Simulation summary

TiPt3Ag2 [P2/m] by DFT-PBEsol → volume 15.4 Å³/atom